Computed values

(101)-oriented α-cristobalite SiO₂ with surface concentrations of 2.4 × 10¹⁴ OSi(CH3)3/cm² and 2.4 × 10¹⁴ OH/cm², N atom (in a molecule with no bond to the surface; bonded to 2 C and Zr; one of 4 alike) of intact adsorbed Zr(NMe2)4, coverage 0.61 per nm² / HSE06 ΔSCF on r²SCAN+rVV10 geometries (remark: its lab check passed, but had no case like this; one of several forms of this termination) / EB(N 1s) (adsorbate-free surface E_vac = 0, calibrated to one experimental line) 402.06 eV
hydroxylated monoclinic HfO₂(1̄11) surface bearing 2.3 terminal OH and 2.3 bridging OH per nm², reaction O-H* + InCl3 → O-InCl2* + HCl (first ligand exchange), 1.31 nm² cell / r²SCAN+rVV10 (remark: this method missed its lab check on barriers; no saddle was found) / ΔE‡ relative to the adsorbed reactants 2.23 eV